{"compound": "ordered Cs0.75Rb0.25Au", "space_group": "Im-3m, #229", "method": "DFT (r2SCAN)", "ρ [g cm⁻³]": 6.95, "decomposition energy ΔE_d (compound minus competing phases) [meV/atom]": 11, "E_coh [eV atom⁻¹]": 2.40}
{"compound": "SrAg5Bi3", "space_group": "P6mm, #183", "method": "DFT (r2SCAN)", "atomic volume [Å³/atom]": 25.4}
{"compound": "MnAlSi", "space_group": "Pnma", "method": "DFT (r2SCAN)", "net magnetic moment μ [μB/atom]": 0.00}
{"compound": "SrCdAlF7", "space_group": "Pbca", "method": "r2SCAN+rVV10", "ρ [g cm⁻³]": 4.86, "decomposition energy ΔE_d (compound minus competing phases) [meV/atom]": 5, "E_coh [eV atom⁻¹]": 4.95}
{"compound": "Sr3VSb3", "space_group": "P-1", "method": "DFT (r2SCAN)", "calculated band gap E_g [eV]": 0.00}
{"compound": "Gd2TaO5", "space_group": "C2/m", "method": "DFT (r2SCAN)", "atomic volume [Å³/atom]": 14.1}
{"compound": "CoTiO3", "space_group": "R-3", "method": "r2SCAN+U", "bulk modulus B [GPa]": 194}
{"compound": "SrAg2F4", "space_group": "I4/mmm, #139", "method": "r2SCAN+rVV10", "atomic volume [Å³/atom]": 14.3}
{"compound": "CaNiMoO4(O2)", "space_group": "P-1, #2", "method": "r2SCAN+U", "ΔE_f [eV atom⁻¹]": -1.90}
{"compound": "double perovskite Sr2TmRuO6", "method": "DFT (r2SCAN)", "ρ [g cm⁻³]": 6.71, "decomposition energy ΔE_d (compound minus competing phases) [meV/atom]": -41}
{"compound": "CaNi2", "space_group": "P6/mmm, #191", "system": "(11-23) surface plane, ISPIN = 1", "method": "DFT (r2SCAN)", "surface energy per unit area [J/m²]": 1.18}
{"compound": "Ca3Co2O5", "space_group": "Pmn21", "method": "r2SCAN+U", "ΔE_f [eV atom⁻¹]": -2.45}
{"compound": "SrY2Se4", "space_group": "P2/c, #13", "method": "DFT (r2SCAN)", "ΔE_f [eV atom⁻¹]": -2.26}
{"compound": "CdBiAs", "space_group": "I212121", "system": "(110) surface", "method": "r2SCAN+rVV10", "surface energy per unit area [J/m²]": 0.50}
{"compound": "Zn2InAsN4", "space_group": "Pc, #7", "method": "DFT (r2SCAN)", "ΔE_f [eV atom⁻¹]": -0.12}
{"compound": "Ca2SnS4", "space_group": "P2/m", "method": "DD-r2SCANH with spin-orbit coupling", "calculated band gap E_g [eV]": 1.11, "lab value": "Ca2SnS4 (orthorhombic): band gap 2.32 eV"}
{"compound": "ScCr2Zn", "space_group": "C2, #5", "method": "DFT (r2SCAN)", "ΔE_f [eV atom⁻¹]": 0.04}
{"compound": "Magnéli phase V7O13", "method": "DFT (r2SCAN)", "modulus of elasticity in shear [GPa]": 96, "tensile modulus [GPa]": 249}
{"compound": "Sc2GeS5", "space_group": "P2_1/c, #14", "method": "r2SCAN+rVV10", "ΔE_f [eV atom⁻¹]": -1.49}
{"compound": "YZr4O9", "space_group": "P1, #1", "system": "(1-11) surface plane", "method": "DFT (r2SCAN)", "remark": "may be polar", "surface energy per unit area [J/m²]": 1.10}
{"compound": "Ta27Os18C26", "space_group": "P3", "method": "DFT (r2SCAN)", "net magnetic moment μ [μB/atom]": 0.00}
{"compound": "Cu5Al3F24", "space_group": "P2/m", "method": "r2SCAN+U", "remark": "the magnetic order is undecided", "net magnetic moment μ [μB/atom]": 0.06}
{"compound": "CoPb", "space_group": "P4/nmm, #129", "method": "DFT (r2SCAN)", "remark": "the magnetic order is undecided", "largest atom-resolved magnetic moment [μB]": 1.97, "J_s [T]": 0.52, "absolute spin polarisation at the Fermi level [%]": 46, "E(lowest non-FM order) − E(FM) [meV per magnetic atom]": 2}
{"compound": "niobium nitride", "space_group": "Fm-3m, #225", "system": "(311) surface plane", "method": "DFT (r2SCAN)", "remark": "perhaps lowered by a distortion", "surface energy per unit area [J/m²]": 1.77}
{"compound": "Ti11SnN11", "space_group": "P4/mmm, #123", "method": "DFT (r2SCAN)", "net magnetic moment μ [μB/atom]": 0.00}
{"compound": "Ni3Fe6TeO15", "space_group": "R3", "method": "r2SCAN+U", "largest atom-resolved magnetic moment [μB]": 3.91, "J_s [T]": 0.09, "E(lowest non-FM order) − E(FM) [meV per magnetic atom]": -170}
{"compound": "manganese dioxide", "space_group": "Pbcn, #60", "method": "r2SCAN+U+rVV10", "ρ [g cm⁻³]": 5.32, "lab value": "MnO2 (phase not stated): density 5.03 g/cm³ (synthetic)"}
{"compound": "Fe3ScO6", "space_group": "R-3, #148", "method": "hybrid DFT (HSE06)", "largest atom-resolved magnetic moment [μB]": 3.96, "J_s [T]": 0.00, "E(lowest non-FM order) − E(FM) [meV per magnetic atom]": -207}
{"compound": "Zn3RuO5", "space_group": "Pmn2_1, #31", "method": "DFT (r2SCAN)", "ΔE_f [eV atom⁻¹]": -1.47}
{"compound": "Pd6CuCd5", "space_group": "Immm, #71", "system": "(001) surface plane", "method": "DFT (r2SCAN)", "surface energy per unit area [J/m²]": 1.11}
{"compound": "ZrMnOs", "space_group": "Imma, #74", "method": "DFT (r2SCAN)", "modulus of elasticity in shear [GPa]": 84, "tensile modulus [GPa]": 217}
{"compound": "ZnScGaZrN4", "space_group": "Pc", "method": "DFT (r2SCAN)", "net magnetic moment μ [μB/atom]": 0.00}